First-principles data

Crystal & Symmetry & System & Theory & Density of states within about 0.4 eV of the Fermi energy [states/eV per atom] \\
\hline
tetragonal LaC2 & I4/mmm & neutral C vacancy, 24-atom cell & PBE & 0.321 \\